First-principles data

* gas-phase reaction CoCp(C4H6) → CoCp + butadiene, C4H6: butadiene: a collision-limit estimate on CCSD(T)//PBE0-D3(BJ) (remark: not checked against measurements; a large T1 diagnostic; the program warned about an electronic state) log₁₀ of the upper-bound high-pressure-limit rate coefficient in s⁻¹ at 200 °C -15.4, log₁₀ of the upper-bound high-pressure-limit rate coefficient in s⁻¹ at 300 °C -9.2, log₁₀ of the upper-bound high-pressure-limit rate coefficient in s⁻¹ at 400 °C -4.9
* gas-phase reaction SiMe3(dmp) → SiMe3 + dmp, dmp: 3-dimethylaminopropyl: a collision-limit estimate on ωB97M-V//PBE0-D3(BJ) (remark: not checked against measurements) log₁₀ of the upper-bound high-pressure-limit rate coefficient in s⁻¹ at 200 °C -21.7, log₁₀ of the upper-bound high-pressure-limit rate coefficient in s⁻¹ at 300 °C -14.3, log₁₀ of the upper-bound high-pressure-limit rate coefficient in s⁻¹ at 400 °C -9.1
* gas-phase reaction [Be(NEtMe)2]2 → 2 Be(NEtMe)2: a collision-limit estimate on ωB97M-V//PBE0-D3(BJ) (remark: not checked against measurements) log₁₀ of the upper-bound high-pressure-limit rate coefficient in s⁻¹ at 200 °C -2.8, log₁₀ of the upper-bound high-pressure-limit rate coefficient in s⁻¹ at 300 °C 1.4, log₁₀ of the upper-bound high-pressure-limit rate coefficient in s⁻¹ at 400 °C 4.3
* the gas-phase reaction IrI4 → IrI3 + I: a collision-limit estimate on r²SCAN-D4//PBE0-D3(BJ) (remark: not checked against measurements; a ground state's spin is unsure) log₁₀ of the upper-bound high-pressure-limit rate coefficient in s⁻¹ at 200 °C -2.1, log₁₀ of the upper-bound high-pressure-limit rate coefficient in s⁻¹ at 300 °C 1.2, log₁₀ of the upper-bound high-pressure-limit rate coefficient in s⁻¹ at 400 °C 3.5
* the gas-phase reaction Ti(OMe)3(OiPr) → Ti(OMe)2(OiPr) + OMe: a collision-limit estimate on PBE0-D3(BJ) (remark: not checked against measurements) log₁₀ of the upper-bound high-pressure-limit rate coefficient in s⁻¹ at 200 °C -21.0, log₁₀ of the upper-bound high-pressure-limit rate coefficient in s⁻¹ at 300 °C -13.8, log₁₀ of the upper-bound high-pressure-limit rate coefficient in s⁻¹ at 400 °C -8.7
* gas-phase reaction [InH2(SH)]2 → 2 InH2(SH): a collision-limit estimate on PBE0-D3(BJ) (remark: not checked against measurements) log₁₀ of the upper-bound high-pressure-limit rate coefficient in s⁻¹ at 200 °C 3.3, log₁₀ of the upper-bound high-pressure-limit rate coefficient in s⁻¹ at 300 °C 6.0, log₁₀ of the upper-bound high-pressure-limit rate coefficient in s⁻¹ at 400 °C 7.9
* gas-phase reaction Al(iBu)Cl2 → AlCl2 + iBu: a collision-limit estimate on PBE0-D3(BJ) (remark: not checked against measurements) log₁₀ of the upper-bound high-pressure-limit rate coefficient in s⁻¹ at 200 °C -15.8, log₁₀ of the upper-bound high-pressure-limit rate coefficient in s⁻¹ at 300 °C -9.6, log₁₀ of the upper-bound high-pressure-limit rate coefficient in s⁻¹ at 400 °C -5.3
* gas-phase reaction In(NH2)2(NMe2) → In(NH2)2 + NMe2: a collision-limit estimate on CCSD(T)//PBE0-D3(BJ) (remark: not checked against measurements) log₁₀ of the upper-bound high-pressure-limit rate coefficient in s⁻¹ at 200 °C -7.8, log₁₀ of the upper-bound high-pressure-limit rate coefficient in s⁻¹ at 300 °C -3.1, log₁₀ of the upper-bound high-pressure-limit rate coefficient in s⁻¹ at 400 °C 0.3